DFT results

Crystal & Space group & Case & Theory & Remark & Result \\
\hline
SrCa3Ge2O8 & Pm & on the lattice of SrCa3Sn2O8 & MACE-MPA-0 (machine-learned potential) & - & lowest optical phonon at the zone centre (negative if imaginary) -190.9 cm⁻¹ \\
TiVMoIr & F-43m, cubic & - & TPSS & - & volume 14.4 Å³/atom \\
SrCuSeF & P4/nmm, tetragonal & uniaxially strained by +2% along [110] & DFT-HSE06 & - & lowest optical phonon at the zone centre (negative if imaginary) 57.02 cm⁻¹ \\
TaGeSb & P4/nmm, tetragonal & - & DFT-PBEsol & - & phonon-limited resistivity at 300 K 46.9 μΩ cm \\
RbK3Na2Sb2 & P3m1, trigonal & - & DFT-HSE06 & - & calculated smallest direct gap 0.892 eV \\
Sn6SiO8 & F-43m, cubic & at a pressure of 2.5 GPa & DFT-r2SCAN & without LO-TO splitting & highest zone-center phonon frequency 866 cm-1 \\
PoAlGaSe4 & I-4, tetragonal & - & PET-MAD-S 1.6 (machine-learned potential) & without LO-TO splitting & highest zone-center phonon frequency 384 cm-1 \\
Cd5MgS4Te2 & P3m1, trigonal & - & DFT-r2SCAN & - & volume 28.0 Å³/atom \\
ordered Zr0.5Ti0.5Se2 & P2/m, monoclinic & +3% equibiaxial strain in (100), other strain components zero & HSE06+D3(BJ) & without LO-TO splitting & highest zone-center phonon frequency 290 cm-1 \\
Cs2PbBr6 & Fm-3m, cubic & - & TM & - & formation energy -1.38 eV/atom \\
Ti2CuPtGa2 & P-6m2 & - & SevenNet-l3i5 (machine-learned potential) & - & shear modulus (Hill average) 28.84 GPa; Young's modulus (Hill average) 80.99 GPa; elastic constant C11 214.3 GPa; elastic constant C12 164.9 GPa; elastic constant C13 106.8 GPa; elastic constant C33 145.2 GPa \\
Ta2V2WMo & P4mm & - & PET-OMat-S (machine-learned potential) & without LO-TO splitting & highest zone-center phonon frequency 278 cm-1 \\